binary-encounter-Bethe (BEB) theory on G0W0 levels//ωB97X-D3(BJ) run on gaseous AlBr3, name: aluminium tribromide (remark: not checked against measurements) finished: electron-impact TICS at 12 eV = 0.370 Å², electron-impact TICS at 15 eV = 2.97 Å², electron-impact TICS at 20 eV = 7.09 Å², electron-impact TICS at 30 eV = 11.9 Å², electron-impact TICS at 50 eV = 14.9 Å², electron-impact TICS at 70 eV = 15.0 Å²
binary-encounter-Bethe (BEB) theory on G0W0 levels//ωB97X-D3(BJ) run on gaseous TaF5(PMe3), name: pentafluoro(trimethylphosphine)tantalum (remark: not checked against measurements) finished: electron-impact TICS at 12 eV = 0.158 Å², electron-impact TICS at 15 eV = 0.927 Å², electron-impact TICS at 20 eV = 5.13 Å², electron-impact TICS at 30 eV = 12.2 Å², electron-impact TICS at 50 eV = 19.0 Å², electron-impact TICS at 70 eV = 21.2 Å²